Calculated properties

Calculations on a Zn atom (bonded to 5 O; 2.54 Å from the defect) at an O vacancy holding two H (charge +2; as one H on metal and a hydroxyl; the missing O was bonded to 2 Ga and 1 Zn; nearest metals Ga at 1.8 Å, Zn at 1.9 Å, Ga at 2.4 Å, In at 2.8 Å and Zn at 3.6 Å) in InGaZnO4 (amorphous, quench rate = 270 K/ps) with DFT-r2SCAN (remark: not checked against measurements; a learned potential made the glass; includes a lasting rearrangement of the glass; without the cell's charged background, about 0.2 eV higher per unit of positive charge; with the core hole its sign may differ) yield an initial-state ΔBE(Zn 1s) vs. the Zn mean in the defect-free film of -0.12 eV and a Zn 1s binding energy shift without final-state effects, relative to the same atom in the absence of the defect of -0.08 eV.